| crystal | case | theory | remark | initial-state Zn 1s binding-energy shift (relative to its element's mean in the defect-free film) [eV] | initial-state Zn 1s binding-energy shift (relative to the same atom without the defect) [eV] |
|---|---|---|---|---|---|
| a-GaZnO (Ga:Zn = 1:2) | Zn atom (bonded to 4 O; 3.98 Å from the defect) at an O vacancy (charge +2; the missing O was bonded to 1 Ga and 2 Zn; nearest metals Zn at 1.8 Å, Ga at 1.9 Å, Zn at 2.2 Å, Ga at 3.1 Å and Zn at 3.4 Å) | r²SCAN | not checked against measurements; a learned potential made the glass; includes a lasting rearrangement of the glass; without the cell's charged background, about 0.2 eV higher per unit of positive charge; with the core hole its sign may differ | 0.04 | 0.37 |
| amorphous phase of In-Ga-Zn-O with 2:1:3 cation stoichiometry | Zn atom (bonded to 4 O; to 5 O without the defect; 2.18 Å from the defect) at an O vacancy with two H 3.6 and 3.9 Å away (charge +2; as one H on metal and a hydroxyl; the missing O was bonded to 1 In and 3 Zn; the metals nearest to the vacant site are Zn at 1.7 Å, Zn at 2.2 Å, Zn at 2.2 Å, In at 2.5 Å and Zn at 3.0 Å) | r²SCAN | not checked against measurements; a learned potential made the glass; without the cell's charged background, about 0.2 eV higher per unit of positive charge; with the core hole its sign may differ | 0.63 | 0.55 |
| a-InZnO (In:Zn = 1:5) | Zn atom (bonded to 4 O; 3.90 Å from the defect) at interstitial H (charge -1; as H on metal; nearest metals Zn at 1.7 Å, Zn at 1.7 Å, Zn at 1.7 Å, Zn at 3.3 Å and Zn at 3.4 Å) | r²SCAN | not checked against measurements; a learned potential made the glass; usually not the lowest form at this charge; without the cell's charged background, about 0.2 eV higher per unit of positive charge; with the core hole its sign may differ | 0.27 | 0.04 |
| amorphous In-Ga-Zn oxide (In:Ga:Zn = 5:1:6) | Zn atom (bonded to 4 O; 3.58 Å from the defect) at an O vacancy (charge +2; the missing O was bonded to 2 In and 2 Zn; nearest metals Zn at 2.1 Å, In at 2.2 Å, In at 2.6 Å, Zn at 2.8 Å and Zn at 3.1 Å) | r²SCAN | not checked against measurements; a learned potential made the glass; without the cell's charged background, about 0.2 eV higher per unit of positive charge; with the core hole its sign may differ | -0.46 | 0.02 |
| amorphous In-Ga-Zn oxide (In:Ga:Zn = 1:2:1) | Zn atom (with a share of the trapped electrons; neighbours O at 1.94, 1.97 and 2.04 Å; nearest metal In at 2.66 Å; 1.74 Å from the defect) at an O vacancy (charge 0; the missing O was bonded to 2 In, 1 Ga and 1 Zn; nearest metals Zn at 1.7 Å, In at 2.1 Å, In at 2.1 Å, Ga at 2.5 Å and In at 3.3 Å) | r²SCAN | not checked against measurements; a learned potential made the glass; with the core hole its sign may differ | 0.42 | 0.57 |
| amorphous phase of In-Ga-Zn-O with 1:1:4 cation stoichiometry | Zn atom (bonded to 4 O; 3.42 Å from the defect) at an O vacancy holding one H (charge +1; as H on metal; the missing O was bonded to 1 In and 2 Zn; nearest metals Zn at 1.7 Å, Zn at 1.7 Å, Zn at 2.8 Å, In at 3.0 Å and In at 3.3 Å) | r²SCAN | not checked against measurements; a learned potential made the glass; includes a lasting rearrangement of the glass; without the cell's charged background, about 0.2 eV higher per unit of positive charge; with the core hole its sign may differ | -0.12 | -0.40 |
| a-GaZnO (Ga:Zn = 2:1) | Zn atom (bonded to 4 O; 3.96 Å from the defect) at an O vacancy holding two H (charge +2; as one H on metal and a hydroxyl; the missing O was bonded to 2 Ga and 1 Zn; nearest metals Ga at 1.8 Å, Ga at 1.9 Å, Zn at 3.2 Å, Ga at 3.4 Å and Ga at 3.5 Å) | r²SCAN | not checked against measurements; a learned potential made the glass; without the cell's charged background, about 0.2 eV higher per unit of positive charge; with the core hole its sign may differ | -0.09 | 0.49 |
| a-GaZnO (Ga:Zn = 1:5) | Zn atom (bonded to 3 O; 2.90 Å from the defect) at interstitial H (charge -1; as a hydroxyl; nearest metals Zn at 2.4 Å, Zn at 2.5 Å, Zn at 2.5 Å, Zn at 2.6 Å and Ga at 2.8 Å) | r²SCAN | not checked against measurements; a learned potential made the glass; metals trap two of the electrons, and in HSE06 such forms are almost never as stable as charge +1; includes a lasting rearrangement of the glass; without the cell's charged background, about 0.2 eV higher per unit of positive charge; with the core hole its sign may differ | 0.95 | 0.14 |
| amorphous In-Ga-Zn oxide (In:Ga:Zn = 1:3:2) | Zn atom (bonded to 4 O; 2.38 Å from the defect) at interstitial H (charge -1; as a hydroxyl; nearest metals Zn at 2.4 Å, Zn at 2.4 Å, Zn at 2.4 Å, Ga at 2.6 Å and In at 2.7 Å) | r²SCAN | not checked against measurements; a learned potential made the glass; metals trap two of the electrons, and in HSE06 such forms are almost never as stable as charge +1; includes a lasting rearrangement of the glass; without the cell's charged background, about 0.2 eV higher per unit of positive charge; with the core hole its sign may differ | 0.03 | 0.02 |
| amorphous In-Zn oxide (In:Zn = 1:2) | Zn atom (bonded to 5 O; 3.85 Å from the defect) at an O vacancy holding one H (charge +1; as H on metal; the missing O was bonded to 3 Zn; nearest metals Zn at 1.7 Å, Zn at 1.8 Å, Zn at 2.7 Å, Zn at 2.9 Å and Zn at 3.2 Å) | r²SCAN | not checked against measurements; a learned potential made the glass; without the cell's charged background, about 0.2 eV higher per unit of positive charge; with the core hole its sign may differ | -0.16 | -0.11 |
| amorphous In-Zn oxide (In:Zn = 2:1) | Zn atom (bonded to 4 O; 2.66 Å from the defect) at an O vacancy holding one H (charge -1; as H on metal; the missing O was bonded to 3 In and 1 Zn; nearest metals In at 1.8 Å, In at 2.3 Å, Zn at 2.7 Å, In at 3.7 Å and In at 3.8 Å) | r²SCAN | not checked against measurements; a learned potential made the glass; it may ionize in a larger cell; metals trap two of the electrons, and in HSE06 such forms are almost never as stable as charge +1; without the cell's charged background, about 0.2 eV higher per unit of positive charge; with the core hole its sign may differ | 0.61 | 0.37 |
| amorphous phase of In-Ga-Zn-O with 1:1:2 cation stoichiometry | Zn atom (bonded to 4 O; 3.44 Å from the defect) at an O vacancy (charge 0; the missing O was bonded to 2 Ga and 1 Zn; nearest metals Zn at 1.5 Å, Ga at 1.8 Å, Ga at 2.1 Å, Zn at 3.1 Å and Zn at 3.3 Å) | r²SCAN | not checked against measurements; a learned potential made the glass; includes a lasting rearrangement of the glass; with the core hole its sign may differ | -0.27 | -0.07 |